AlPTe2Se2 [P1]; HSE (remark: doubtful); directional harmonic mean hole mass ⟨1/m_h*⟩⁻¹ 0.795 m_e